Task: estimate the HSE06 result for a hydrogen interstitial paired with a substitutional gold impurity in diamond cubic silicon (Fd-3m) (charge +1, spin 1/2, about C1 symmetry, nucleus: Si with 4 Si at 2.34 to 2.36 Å, 6.05 Å from the atom with the most spin).
Answer: atomic spin population (Voronoi partitioning) 0.037 electrons, PAW-sphere s spin population of the atom 0.002 electrons, p-orbital spin population in the atom's PAW sphere 0.014 electrons and integrated d spin density inside the atomic PAW sphere 0.002 electrons

Q: What does HSE06 give for a silicon–carbon divacancy in 4H-silicon carbide (P63mc) (4H polytype, charge 0, spin 1, on the hexagonal site of Si and the quasi-cubic site of C, about Cs symmetry, nucleus: Si with 4 C at 1.83 to 1.90 Å, 1.83 Å from the atom with the most spin) (remark: the ground state is unsure)?
A: The atomic spin population (Voronoi partitioning) is 0.015 electrons, the PAW-sphere s spin population of the atom is -0.002 electrons, the p-orbital spin population in the atom's PAW sphere is -0.004 electrons and the integrated d spin density inside the atomic PAW sphere is 0.010 electrons.

Task: estimate the HSE06 result for magnesium on the silicon site in α-quartz silica (P3221) (charge -1, spin 1/2, about C1 symmetry, nucleus: Si with 4 O at 1.60 to 1.65 Å, 1.65 Å from the atom with the most spin) (remark: HSE06, which gave the structure, may spread the hole too far).
Answer: atomic spin population (Voronoi partitioning) -0.004 electrons, PAW-sphere s spin population of the atom -0.004 electrons, p-orbital spin population in the atom's PAW sphere -0.008 electrons and integrated d spin density inside the atomic PAW sphere 0.003 electrons

Task: estimate the DD-PBE0 on HSE06 geometries result for the zirconium self-interstitial in monoclinic zirconia (P21/c) (charge +3, spin 1/2, about C1 symmetry, nucleus: Zr with 7 O at 2.01 to 2.26 Å, 2.96 Å from the atom with the most spin).
Answer: atomic spin population (Voronoi partitioning) 0.027 electrons

Q: What does r2SCAN on HSE06 geometries give for aluminum on the tin site in rutile tin dioxide (charge +1, spin 1, about C1 symmetry, nucleus: Sn with 6 O at 2.03 to 2.25 Å, 2.25 Å from the atom with the most spin, mean of 2 alike)?
A: The atomic spin population (Voronoi partitioning) is -0.007 electrons.

Q: What does PBEsol on HSE06 geometries give for sodium on the hafnium site in monoclinic hafnium oxide (charge -2, spin 1/2, about C1 symmetry, nucleus: Hf with 7 O at 2.04 to 2.26 Å, 4.01 Å from the atom with the most spin) (remark: this charge is never the stable one)?
A: The atomic spin population (Voronoi partitioning) is 0.008 electrons.

Task: estimate the HSE06 result for a hydrogen interstitial in β-silicon nitride (charge 0, spin 1/2, about C3h symmetry, nucleus: Si with 4 N at 1.73 to 1.74 Å, 3.06 Å from the atom with the most spin, mean of 6 alike) (remark: this charge is never the stable one).
Answer: atomic spin population (Voronoi partitioning) 0.000 electrons

Task: estimate the PBEsol on HSE06 geometries result for carbon on the oxygen site in hexagonal lanthanum oxide (P-3m1) (charge -1, spin 1/2, on the O site with 6 La at a mean 2.73 Å, about D3d symmetry, nucleus: La with 6 O at 2.39 to 2.78 Å and 1 C at 2.73 Å, 2.73 Å from the atom with the most spin, mean of 6 alike).
Answer: atomic spin population (Voronoi partitioning) 0.024 electrons